First-principles data

rhombohedral TiAl<sub>2</sub>BaO<sub>6</sub> (R32); r2SCAN+D3(BJ)-ATM; hole eff. mass (directional harmonic avg.) 1.008 mₑ